ZnTe2V2O10 in #2, Va_Te×, periodic cell with 30 atoms; HSE06; calculated max. energy gap near EF: 2.802 eV; calculated occupied-unoccupied gap: 2.802 eV
Ba2CdS3 in #62, Se_S (site 1 of 3), 1 of 24 replaced; HSE06; calculated max. energy gap near EF: 3.148 eV; calculated occupied-unoccupied gap: 3.148 eV
LiH3O2 in #12, v_H× (site 2 of 2), periodic cell with 48 atoms; r2SCAN+D4; calculated max. energy gap near EF: 3.849 eV; calculated occupied-unoccupied gap: 1.766 eV
TlSe-type KInS2 in #140, Cd_In, 1 of 8 replaced; HSE06; calculated max. energy gap near EF: 3.185 eV; calculated occupied-unoccupied gap: 0.000 eV